DFT results

| compound | system | method | remark | transition level above valence band of bixbyite In2O3 (+2/+1) [eV] | transition level above valence band of bixbyite In2O3 (+2/0) [eV] |
|---|---|---|---|---|---|
| V_O near the a-Al$_{2}$O$_{3}$/bixbyite-In$_{2}$O$_{3}$(001) interface | 5.2 Å from interface 1 on the amorphous Al$_{2}$O$_{3}$ side | DFT-HSE06 | one site in one model; one charge is only metastable; the defect moves or rebonds away from this site; a lower structure may be missing; this method missed its lab check | 5.07 | 4.61 |